Computed values

Crystal & Space group & Case & Functional & Remark & Result \\
\hline
SrMgF4 (strontium magnesium tetrafluoride) & Cmc21 & self-trapped hole & DFT (r2SCAN) & - & self-trapping energy 2.20 eV; level energy relative to the VBM (E − E_VBM) 5.31 eV; distortion energy E_dist 3.11 eV \\
Y3ScO6 & Cmc21 & self-trapped electron & DFT (r2SCAN) & - & self-trapping energy 0.38 eV; energy level below the conduction band minimum 1.17 eV; distortion energy E_dist 0.79 eV \\
CaBi2Ta2O9 & Cmc21 & self-trapped electron & DFT (r2SCAN) & - & self-trapping energy 0.05 eV; energy level below the conduction band minimum 0.72 eV; distortion energy E_dist 0.67 eV \\
Ca3SiO & Pnma & self-trapped electron & DFT (r2SCAN) & no self-trapped carrier was found & self-trapping energy 0.00 eV \\
Hf2ON2 & P1 & self-trapped hole & DFT (r2SCAN) & - & self-trapping energy 0.25 eV; level energy relative to the VBM (E − E_VBM) 0.69 eV; distortion energy E_dist 0.44 eV \\
HfAs8O18 & C2/c & self-trapped hole & DFT (r2SCAN) & - & self-trapping energy 0.70 eV; level energy relative to the VBM (E − E_VBM) 1.88 eV; distortion energy E_dist 1.18 eV; barrier height for site-to-site hopping 0.37 eV \\
RbKS & Pnma & self-trapped hole & r2SCAN+rVV10 & - & self-trapping energy 0.30 eV; level energy relative to the VBM (E − E_VBM) 0.79 eV; distortion energy E_dist 0.49 eV \\
Cu2InGaTe2Se2 & C2 & self-trapped electron & r2SCAN+rVV10 & no self-trapped carrier was found & self-trapping energy 0.00 eV \\
Ag2SO3 & P21/c & self-trapped hole & DFT (r2SCAN) & - & self-trapping energy 0.26 eV; level energy relative to the VBM (E − E_VBM) 0.96 eV; distortion energy E_dist 0.70 eV; barrier height for site-to-site hopping 0.20 eV \\
Sr9Cu2Zn4O14 & C2/m & self-trapped electron & DFT (r2SCAN) & no self-trapped carrier was found & self-trapping energy 0.00 eV \\
Ba3Ir(CN)3 & P63/m & self-trapped hole & DFT (r2SCAN) & no self-trapped carrier was found & self-trapping energy 0.00 eV \\
LaY3O6 & C2 & self-trapped electron & DFT (r2SCAN) & - & self-trapping energy 0.42 eV; energy level below the conduction band minimum 1.45 eV; distortion energy E_dist 1.03 eV \\